First-principles data

## monoclinic cadmium zinc selenide (Cd3ZnSe4) in Pm
vdW-DF3-opt1 results
calculated largest energy gap near the Fermi level: 0.545 eV
calculated energy of the lowest unoccupied state relative to the highest occupied state: 0.545 eV

## orthorhombic intermetallic SrMgGa in Pnma
LAK results
electronic density of states near the Fermi level (within about 0.4 eV): 0.632 states/eV per atom

## orthorhombic calcium copper oxide (CaCu2O3) in Pmmn, magnesium substituting for copper, on 1 of 16 sublattice sites
r2SCAN+SOC results
electronic density of states near the Fermi level (within about 0.4 eV): 0.288 states/eV per atom

## Ga4Se3Te3 in Cm, (010) surface, 8.1 Å film
HSE results
surface energy σ: 0.3 J/m2

## hexagonal intermetallic Ti2Cu3Al in P63/mmc, neutral titanium vacancy defect, 36-atom supercell, referenced to the pure elements
HSE results
remark: doubtful: it includes the strain energy of another functional's geometry
energy of formation: 2.7 eV

## triclinic BiI2Br in P1
HISS results
remark: doubtful: it includes the strain energy of another functional's geometry
E_mix (ref. BiBr3 and BiI3, both R-3): 2.782 meV per atom

## trigonal Sn2Ge2S3Se5 in P3m1, aluminum substituting for tin (next to 6 Se), on 1 of 6 sublattice sites
rev-vdW-DF2 results
remark: doubtful: it includes the strain energy of another functional's geometry
energy of substitution: -1.0 eV

## Pd3AuSn2Sb6 in R-3, (0001) surface, 11.3 Å film
HSE results
electronic density of states near the Fermi level (within about 0.2 eV): 0.341 states/eV per atom

## monoclinic LaKGeSe4 in P21, chlorine substituting for selenium (site 4 of 4), on 1 of 16 sublattice sites
GGA-PBEsol results
energy of substitution: -0.1 eV

## Ba5Nb4O15 in P-3m1, Ni substituting for Nb (3-fold site), 1 in 4
r²SCAN results
remark: doubtful
calculated largest energy gap near the Fermi level: 1.267 eV
lab value: undoped Ba5Nb4O15 (layered perovskite, P-3m1): band gap 3.85 eV

## (1 0 0) tetragonal intermetallic MgHfZn surface in P4/nmm, t_film = 4.8 Å
BEEF-vdW results
electronic density of states near the Fermi level (within about 0.2 eV): 0.390 states/eV per atom

## CdHg3Te4 in Amm2
MS-PBEl results
heat of formation: -0.2 eV atom⁻¹

## Na2ZnSn2S6 in Fdd2, Sb substituting for Sn, 1 in 8
vdW-DF2 results
remark: doubtful: it includes the strain energy of another functional's geometry
energy of substitution: 1.2 eV

## Sr2Li2CuAgO4 in C2
HSE results
heat of formation: -1.7 eV atom⁻¹

## cubic chromium tin silicide (Cr6SnSi) in Pm-3
r2SCAN+rVV10 results
electronic density of states near the Fermi level (within about 0.4 eV): 0.773 states/eV per atom
E_mix (ref. Cr3Si and Cr3Sn, both Pm-3n): 33.34 meV per atom

## monoclinic magnesium cadmium zinc oxide (Mg4CdZnO6) in C2/m
HSE results
calculated largest energy gap near the Fermi level: 4.172 eV
calculated energy of the lowest unoccupied state relative to the highest occupied state: 4.172 eV

## triclinic Ge6S3SeTe2 in P1, neutral antisite selenium on the tellurium sublattice (site 1 of 2), 24-atom supercell
GGA-PBEsol results
avg. 1NN radial relaxation around the defect (+ outward, − inward): -0.074 Å
largest atomic shift in the host crystal: 0.165 Å

## monoclinic intermetallic Au3Ag8 in C2/m
r2SCAN-L results
electronic density of states near the Fermi level (within about 0.4 eV): 0.259 states/eV per atom

## tetragonal BaTiO3 in P4mm, Ca substituting for Ba, 1 in 8
r²SCAN results
energy of substitution: 0.3 eV

## monoclinic silver manganese chromium sulfide (Ag2MnCr2S6) in C2/m
PBEsol+SOC results
calculated band gap: 0.3 eV

## hexagonal intermetallic MgZnGa in P-6m2, indium substituting for zinc, on 1 of 12 sublattice sites
HISS results
electronic density of states near the Fermi level (within about 0.4 eV): 0.238 states/eV per atom

## (1 0 0) tetragonal intermetallic Fe2ZnAl surface in I-4m2, t_film = 7.2 Å
LDA results
remark: doubtful: it includes the strain energy of another functional's geometry
surface energy σ: 2.3 J/m2

## TiTaMoAl in P4mm, (110) surface, 9.2 Å film
PET-MAD-S 1.6 (machine-learned potential) results
surface energy σ: 2.4 J/m2

## tetragonal hafnium tantalum silicide (HfTaSi) in P4/nmm, (1 0 0) facet, t_film = 11.3 Å
r2SCAN+SOC results
electronic density of states near the Fermi level (within about 0.2 eV): 0.671 states/eV per atom

## (11-20) rhombohedral GaInNAs surface in R3m, t_film = 3.7 Å
GGA-PBEsol results
electron affinity χ: 3.8 eV

## monoclinic SbNS in P21/c
HSE06+D3(BJ) results
remark: doubtful: it includes the strain energy of another functional's geometry
heat of formation: -0.1 eV atom⁻¹

## orthorhombic barium magnesium hydride (BaMgH4) in Cmcm, (1 1 0) facet, t_film = 7.9 Å
HISS results
valence band maximum below the vacuum level: 4.3 eV

## rhombohedral intermetallic BaAuZnIn in R3m, cadmium substituting for indium, on 1 of 8 sublattice sites
r2SCAN+SOC results
remark: doubtful: it includes the strain energy of another functional's geometry
energy of substitution: 0.2 eV

## orthorhombic chrome carbide in Cmcm, nitrogen substituting for carbon (6-fold site), on 1 of 12 sublattice sites
HSE12s results
remark: doubtful: the cells may differ in a second way, such as a distortion that only some of them made, so their differences needn't come from the stated change
electronic density of states near the Fermi level (within about 0.4 eV): 0.432 states/eV per atom

## triclinic Bi4Sb2S2Te7 in P1
PET-OMat-S+D3(BJ) (machine-learned potential) results
heat of formation: -0.2 eV atom⁻¹

## InYAl2N4 in P3m1, Ti substituting for Al (site 1 of 2), under +3% of biaxial strain in the (0001) plane (on the ordered crystal's own axes), 1 in 8
RS-DDH results
remark: doubtful
net μ_spin per cell: 0.500 μ_B
maximum local spin moment: 0.350 μ_B

## hexagonal lanthanum rhodium aluminum germanide (La3RhAl3Ge2) in P-62m, (10-10) facet, t_film = 12.5 Å
HSE results
calculated band gap: 0.0 eV